DFT results

Compound	Space group	Functional	Remark	Result
Na<sub>5</sub>Li<sub>3</sub>Fe<sub>2</sub>O<sub>10</sub>	No. 2	r2SCAN+U	-	volume 10 Å³ per atom
YTaOs	P4/nmm	DFT-PBE	-	volume 22 Å³ per atom
Li6NI2Cl	I4/m	DFT-r2SCAN	-	volume 19 Å³ per atom
NaLiMnSe2	P3m1	r2SCAN+rVV10	-	energy of formation -1.2 eV per atom
BiCoO<sub>4</sub>	No. 109	r2SCAN+U	-	largest atomic moment 3.02 μB; magnetisation 0.00 T
Ra<sub>2</sub>MgTeO<sub>6</sub>	No. 225	DFT-r2SCAN	-	theoretical band gap 2.6 eV
Cs<sub>3</sub>GeTe<sub>3</sub>	No. 12	DFT-PBE	-	energy of formation -0.8 eV per atom
Y<sub>2</sub>RuTe<sub>2</sub>	No. 122	r2SCAN+rVV10	-	bulk modulus 83 GPa
AuBe<sub>5</sub>	No. 216	DFT-PBE	-	bulk modulus 140 GPa
Gd<sub>8</sub>O<sub>5</sub>N<sub>4</sub>H<sub>2</sub>	No. 160	DFT-r2SCAN	-	volume 15 Å³ per atom
MnPdCl<sub>6</sub>	No. 163	r2SCAN+U+rVV10	the magnetic order is undecided	largest atomic moment 4.47 μB; magnetisation 0.00 T; lead of parallel spins over the best other order -1 meV per magnetic atom
KFe<sub>4</sub>AsTe<sub>3</sub>	No. 38	r2SCAN+rVV10	-	energy of formation -0.3 eV per atom